Calculated properties

At the HSE06 hybrid DFT level, a V_N–F complex near the Al2O3/Al0.25Ga0.75N(0001) interface (interface 1 (Al2O3 on Ga-polar Al0.25Ga0.75N(0001)), 1.5 Å into the Al0.25Ga0.75N) (remark: one site in one model; shallow levels aren't counted) shows a stable charge state at the VBM of Al0.25Ga0.75N of 2 e and a stable defect charge state at E_F = E_C of Al0.25Ga0.75N of 0.00 e.